First-principles data

triclinic CsH₄K (No. 1) by r2SCAN shifted to the HSE06 gap -> index of refraction at 38° to the b-axis for a wavelength of 589 nm 1.63, refractive index n at 38° from [100] (λ = 589 nm) 1.65, n(589 nm) at 55° from c 1.70
tetragonal FSSm (No. 129) by r2SCAN shifted to the HSE06 gap -> ordinary-ray index of refraction at a wavelength of 589 nm 2.50, refractive index along the c axis at 589 nm 2.27
KCmS2 (R-3m) by r2SCAN+rVV10 shifted to the HSE06 gap -> ordinary-ray index of refraction at a wavelength of 589 nm 2.42, refractive index along the c axis at 589 nm 2.23
triclinic F₈K₂Ta (No. 2) by r2SCAN shifted to the HSE06 gap -> index of refraction at 18° to the b-axis for a wavelength of 589 nm 1.37, refractive index n at 54° from [100] (λ = 589 nm) 1.38, n(589 nm) at 37° from c 1.50
monoclinic AsBPRb₃ (No. 9) by r2SCAN+rVV10 shifted to the HSE06 gap -> n(589 nm) at 51° from c 2.06, real part of the refractive index for E ∥ b at 589 nm 2.06, refractive index n at 30° from [100] (λ = 589 nm) 3.02
trigonal Br₆CaHoK (No. 163) by r2SCAN+rVV10 shifted to the HSE06 gap -> ordinary-ray index of refraction at a wavelength of 589 nm 1.78, refractive index along the c axis at 589 nm 1.76
rhombohedral InO₃Sb (No. 160) by r2SCAN shifted to the HSE06 gap -> ordinary-ray index of refraction at a wavelength of 589 nm 2.08, refractive index along the c axis at 589 nm 2.03
monoclinic Ba₂(ClO₂)₄·7H₂O (No. 15) by r2SCAN+rVV10 shifted to the HSE06 gap -> n(589 nm) at 54° from c 1.62, real part of the refractive index for E ∥ b at 589 nm 1.66, refractive index n at 36° from [100] (λ = 589 nm) 1.72
EuAl4S7 (Pmn21) by r2SCAN shifted to the HSE06 gap -> refractive index for 589 nm light polarised parallel to the a-axis 2.08, real part of the refractive index for E ∥ b at 589 nm 2.05, refractive index along the c axis at 589 nm 2.05
CaCuF4 (Cmc21) by r2SCAN shifted to the HSE06 gap -> refractive index for 589 nm light polarised parallel to the a-axis 1.58, real part of the refractive index for E ∥ b at 589 nm 1.48, refractive index along the c axis at 589 nm 1.53
AgNpCl6 (R-3) by r2SCAN+rVV10 shifted to the HSE06 gap -> ordinary-ray index of refraction at a wavelength of 589 nm 2.20, refractive index along the c axis at 589 nm 2.47
rhombohedral AgBrCdTe (No. 160) by r2SCAN+rVV10 shifted to the HSE06 gap -> ordinary-ray index of refraction at a wavelength of 589 nm 2.58, refractive index along the c axis at 589 nm 2.57
orthorhombic BiMg₂O₆P (No. 62) by r2SCAN shifted to the HSE06 gap + spin-orbit coupling -> refractive index for 589 nm light polarised parallel to the a-axis 1.83, real part of the refractive index for E ∥ b at 589 nm 1.93, refractive index along the c axis at 589 nm 1.89
monoclinic CrKO₄Sn (No. 6) by r2SCAN+U shifted to the HSE06 gap -> refractive index n for 589 nm light polarised normal to (001) 1.74, refractive index for 589 nm light polarised parallel to the a-axis 1.90, real part of the refractive index for E ∥ b at 589 nm 1.90
triclinic C₆H₁₂N₄OS (No. 2) by r2SCAN+rVV10 shifted to the HSE06 gap -> index of refraction at 34° to the b-axis for a wavelength of 589 nm 1.57, refractive index n at 51° from [100] (λ = 589 nm) 1.80, n(589 nm) at 33° from c 2.37
diaboleite (Cl₂CuH₄O₄Pb₂) by r2SCAN+rVV10 shifted to the HSE06 gap -> ordinary-ray index of refraction at a wavelength of 589 nm 1.92, refractive index along the c axis at 589 nm 1.84 [experiment: refractive index 1.98 (diaboleite, at 589 nm, in the basal plane), refractive index 1.85 (diaboleite, at 589 nm, along c)]
Ni2PtF8 (C2/m) by r2SCAN+U shifted to the HSE06 gap -> refractive index along the c axis at 589 nm 1.68, real part of the refractive index for E ∥ b at 589 nm 1.76, refractive index along a* (λ = 589 nm) 1.79
CaAlF5 (P212121) by r2SCAN shifted to the HSE06 gap -> refractive index for 589 nm light polarised parallel to the a-axis 1.43, real part of the refractive index for E ∥ b at 589 nm 1.42, refractive index along the c axis at 589 nm 1.43
KGeH3 (Pnma) by r2SCAN shifted to the HSE06 gap -> refractive index for 589 nm light polarised parallel to the a-axis 1.99, real part of the refractive index for E ∥ b at 589 nm 2.02, refractive index along the c axis at 589 nm 2.00
tetragonal copper(II) sulfate (No. 112) by r2SCAN shifted to the HSE06 gap -> ordinary-ray index of refraction at a wavelength of 589 nm 1.96, refractive index along the c axis at 589 nm 1.86 [experiment: CuSO4 (Pnma): refractive index 1.733 (at 589 nm, 298 K); CuSO4 (orthorhombic): refractive index 1.739 (single value listed)]
NaTlThCl6 (P-31c) by r2SCAN+rVV10 shifted to the HSE06 gap -> ordinary-ray index of refraction at a wavelength of 589 nm 1.76, refractive index along the c axis at 589 nm 1.75
orthorhombic Ce₂LiS₅Sc (No. 36) by r2SCAN shifted to the HSE06 gap -> refractive index for 589 nm light polarised parallel to the a-axis 2.63, real part of the refractive index for E ∥ b at 589 nm 2.75, refractive index along the c axis at 589 nm 2.57
tetragonal LiMgPS₄ (No. 82) by r2SCAN shifted to the HSE06 gap -> ordinary-ray index of refraction at a wavelength of 589 nm 2.11, refractive index along the c axis at 589 nm 2.05
GdMoN3 (C2/c) by r2SCAN shifted to the HSE06 gap -> refractive index n at 32° from [100] (λ = 589 nm) 2.83, real part of the refractive index for E ∥ b at 589 nm 2.90, n(589 nm) at 52° from c 3.06